DFT results

gaseous AlMeI2, name: diiodo(methyl)aluminium; B2GP-PLYP-D3(BJ)//ωB97X-D3(BJ) (remark: not checked against measurements); AEA 1.15 eV; vertical detachment energy of the anion 2.12 eV
gaseous CH2FCH2F, name: 1,2-difluoroethane; ωB97M-V//ωB97X-D3(BJ) (remark: not checked against measurements; the ion is at best metastable; a dipole-bound anion wouldn't show in this basis); AEA (anion consists of loosely bound fragments) -0.74 eV
gaseous Cu(nacnac)(NH3), name: ammine(N,N'-dimethyl-2,4-pentanediiminato)copper; B2GP-PLYP-D3(BJ)//ωB97X-D3(BJ) (remark: not checked against measurements; the ion is at best metastable; a dipole-bound anion wouldn't show in this basis); AEA (anion consists of loosely bound fragments) -0.70 eV
gaseous CoO, name: cobalt monoxide; r2SCAN-D4//ωB97X-D3(BJ) (remark: not checked against measurements; a ground state's spin is unsure); AEA 1.58 eV
gaseous Nb(O)Me2, name: dimethyloxoniobium; r2SCAN-D4//ωB97X-D3(BJ) (remark: not checked against measurements; a ground state's spin is unsure); AEA 0.90 eV; vertical detachment energy of the anion 1.42 eV
gaseous InMe2(dmp), name: (3-dimethylaminopropyl)dimethylindium (DADI); PBE0-D3(BJ)//ωB97X-D3(BJ) (remark: not checked against measurements; the ion is at best metastable; a dipole-bound anion wouldn't show in this basis); adiabatic EA (anion rearranges during geometry optimization) -0.35 eV
gaseous Si(SiH3)Cl3, name: trichloro(silyl)silane; ωB97M-V//ωB97X-D3(BJ) (remark: not checked against measurements); AEA 0.57 eV; vertical detachment energy of the anion 2.72 eV
gaseous BCl2(NMe2), name: dichloro(dimethylamino)borane; ωB97M-V//ωB97X-D3(BJ) (remark: not checked against measurements; the ion is at best metastable; a dipole-bound anion wouldn't show in this basis); AEA -0.69 eV
gaseous La(vinyl)Cl, name: chloro(vinyl)lanthanum; ωB97M-V//ωB97X-D3(BJ) (remark: not checked against measurements); adiabatic EA (anion rearranges during geometry optimization) 0.79 eV
gaseous RuF2(OH), name: difluoro(hydroxo)ruthenium; B2GP-PLYP-D3(BJ)//ωB97X-D3(BJ) (remark: not checked against measurements; a ground state's spin is unsure); AEA 2.41 eV
gaseous CF2CI; ωB97M-V//ωB97X-D3(BJ) (remark: not checked against measurements); AEA 2.63 eV
gaseous As2H4, name: diarsane; r2SCAN-D4//ωB97X-D3(BJ) (remark: not checked against measurements); AEA 0.21 eV; vertical detachment energy of the anion 0.86 eV
gaseous Me2S2, name: dimethyl disulfide; PBE0-D3(BJ)//ωB97X-D3(BJ) (remark: this method's mean absolute error is over its lab check's limit); AEA 0.13 eV
gaseous HfCl(OMe)3, name: chlorotrimethoxohafnium; ωB97M-V//ωB97X-D3(BJ) (remark: not checked against measurements; the ion is at best metastable; a dipole-bound anion wouldn't show in this basis); AEA -0.28 eV
gaseous HfF4(NMe3), name: tetrafluoro(trimethylamine)hafnium; PBE0-D3(BJ)//ωB97X-D3(BJ) (remark: not checked against measurements; the ion is at best metastable; a dipole-bound anion wouldn't show in this basis); AEA -0.40 eV
gaseous TeOF3, name: trifluorooxotellurium; CCSD(T)//ωB97X-D3(BJ); AEA 4.78 eV
gaseous NS, name: nitrogen monosulfide; CCSD(T)//ωB97X-D3(BJ); AEA 1.17 eV
gaseous SiMe2Cl2, name: dichlorodimethylsilane; CCSD(T)//ωB97X-D3(BJ) (remark: the ion is at best metastable); AEA -0.18 eV
gaseous AlH3(thf), name: trihydrido(tetrahydrofuran)aluminium; ωB97M-V//ωB97X-D3(BJ) (remark: not checked against measurements; the ion is at best metastable; a dipole-bound anion wouldn't show in this basis); AEA (anion consists of loosely bound fragments) -0.53 eV
gaseous CdH2, name: cadmium dihydride; r2SCAN-D4//ωB97X-D3(BJ) (remark: not checked against measurements; the ion is at best metastable); AEA -0.09 eV; vertical detachment energy of the anion 0.39 eV
gaseous SnCl2(NHMe), name: dichloro(methylamido)tin; ωB97M-V//ωB97X-D3(BJ) (remark: not checked against measurements); AEA 3.36 eV
gaseous BCl(NH3), name: amminechloroboron; PBE0-D3(BJ)//ωB97X-D3(BJ) (remark: not checked against measurements; the ion is at best metastable; a dipole-bound anion wouldn't show in this basis); AEA (anion consists of loosely bound fragments) 0.02 eV
gaseous CH3C(CH2)(CH3)C(O)OH; ωB97M-V//ωB97X-D3(BJ) (remark: not checked against measurements); adiabatic EA (anion rearranges during geometry optimization) 3.03 eV
gaseous GaMe(PH3), name: methyl(phosphine)gallium; B2GP-PLYP-D3(BJ)//ωB97X-D3(BJ) (remark: not checked against measurements; a structure keeps a stray imaginary mode; more diffuse functions might bind the anion more; the ion is at best metastable); AEA -0.09 eV; vertical detachment energy of the anion 0.09 eV